{"compound": "V_O defect in the interface region of a-Al2O3 on a-InGaZnO4", "system": "0.2 Å into the amorphous InGaZnO4 from interface 1, total charge 0, reaction: the O vacancy + H2 → 2 H on its cations", "method": "r²SCAN+rVV10", "remark": "one path at one site in one model; not checked against measurements", "ΔEIS vs. neutral site + H2(g) [eV]": 0.25, "energy change from the isolated neutral site and gaseous H2 to the final state [eV]": 0.74}
{"compound": "PhSH adsorbed on amorphous SiO2 with 2.1 OSiMe3 and 2.1 OH per nm²", "system": "coverage 0.69 per nm², intact", "method": "r²SCAN+rVV10", "remark": "one small patch, and a learned potential made the glass", "slab deformation energy [eV]": 0.11, "adsorbate distortion energy [eV]": 0.01, "ΔE_int of the deformed adsorbate and slab [eV]": -0.74, "nonlocal correlation contribution to the adsorption energy (dispersion) [eV]": -0.36}
{"compound": "the gas-phase dissociation AuCl(PMe3) → AuCl + PMe3", "method": "r²SCAN-D4//ωB97X-D3(BJ)", "remark": "not checked against measurements", "BDE at 0 K [eV]": 3.35}
{"compound": "vacuum-separated HfO2 (011) slab containing 8 cation planes and constructed from the non-centrosymmetric orthorhombic structure (space group Pca2_1)", "system": "polar axis c, with 2 × (OH⁻ added on the positive face and H⁺ added on the negative face) per 37 Å² cell", "method": "HSE06 on r²SCAN+rVV10 geometries", "remark": "not checked against measurements; includes the effect of the field from its faces' net charge; it may have no barrier to the lower form; only metastable", "surface excess energy per unit area relative to the parent crystal and gaseous H2O at 0 K, averaged over both sides [J m-2]": 1.128, "formation energy relative to monoclinic P21/c bulk and gas-phase H2O at 0 K [meV per cation]": 399.3}
{"compound": "single Ru dopant replacing a host atom 1.5 Å under the W(100) surface", "method": "rev-vdW-DF2", "remark": "this method missed its lab check on pure metals", "formation energy of substitutional Ru on the W site (referenced to the elemental solids) [eV]": 0.59, "seg. energy (ref. like site at depth 4.6 Å, negative favors this site) [eV]": 0.02}
{"compound": "free pair of neutral sodium and mercury atoms", "system": "lowest electronic state found, spin-unrestricted", "method": "scalar-relativistic r²SCAN", "⟨S²⟩ value at R = 1.2 Å": 0.79, "⟨S²⟩ value at R = 1.3 Å": 0.76, "⟨S²⟩ value at R = 1.4 Å": 0.75, "⟨S²⟩ value at R = 1.5 Å": 0.75, "⟨S²⟩ value at R = 1.6 Å": 0.75, "⟨S²⟩ value at R = 1.8 Å": 0.75}
{"compound": "amorphous In-Ga-Zn oxide (In:Ga:Zn = 1:1:4)", "system": "Zn atom (bonded to 5 O; to 4 O without the defect; 2.40 Å from the defect) at interstitial H (charge -1; as a hydroxyl; nearest metals Zn at 2.4 Å, Zn at 2.4 Å, Ga at 3.1 Å, In at 3.4 Å and Ga at 3.4 Å)", "method": "LAK on r²SCAN geometries", "remark": "such values missed their lab check; a learned potential made the glass; metals trap two of the electrons, and in HSE06 such forms are almost never as stable as charge +1", "C_Q (e²qQ/h) of ⁶⁷Zn [MHz]": 16.6}
{"compound": "the gas-phase dissociation CH2ClBr → CH2Br + Cl", "method": "B2GP-PLYP-D3(BJ)//ωB97X-D3(BJ)", "remark": "not checked against measurements", "BDE at 0 K [eV]": 3.29}
{"compound": "MoO2Cl2 adsorbed on the Mo(321) surface", "method": "optB88-vdW//rev-vdW-DF2", "remark": "the same calculation in rev-vdW-DF2 missed its lab check on binding energies; some starts fell apart, so it may be short-lived", "adsorption free energy in the harmonic approximation at 200 °C and 10 Pa [eV]": -4.66, "adsorption free energy in the harmonic approximation at 300 °C and 10 Pa [eV]": -4.37, "adsorption free energy in the harmonic approximation at 400 °C and 10 Pa [eV]": -4.09}
{"compound": "gaseous CHFI2", "system": "name: fluorodiiodomethane", "method": "ωB97X-D3(BJ)", "C–H interatomic distance [Å]": 1.086, "C–F interatomic distance [Å]": 1.357, "C–I interatomic distance (central atom to ligand) [Å]": 2.119, "angle subtended at C by F and H [deg]": 109, "angle subtended at C by F and I [deg]": 110, "angle subtended at C by H and I [deg]": 108}
{"compound": "gas-phase dissociative ionization e⁻ + AlH2(SiMe3) → AlH2 + SiMe3⁺ + 2 e⁻", "method": "r²SCAN-D4//ωB97X-D3(BJ)", "remark": "not checked against measurements", "reaction threshold energy from thermochemistry at 0 K [eV]": 8.97}
{"compound": "RuO4 adsorbed on the C2H5-precovered Al-terminated RuAl(100) surface (4.7 C2H5/nm²)", "system": "1.07 nm² cell", "method": "RPBE//rev-vdW-DF2", "remark": "the same calculation in rev-vdW-DF2 missed its lab check on clean surfaces; the layer rearranges into a higher form than its reference, and a lower one may exist", "binding energy to the surface (negative if bound) [eV]": -3.57}